When Mn on Sn's site in rutile SnO2 (P42/mnm) (charge +1, spin 2, about C2v symmetry, nucleus: Sn with 6 O at 2.05 to 2.11 Å, 3.7 Å from the atom with the most spin, mean of 4 alike) is calculated with DD-PBE0 on HSE06 geometries (remark: the isotropic part lacks core polarization), the isotropic ¹¹⁹Sn hyperfine coupling a is -12.9 MHz and the axial ¹¹⁹Sn hyperfine coupling b (A∥ = a + 2b) is -0.63 MHz.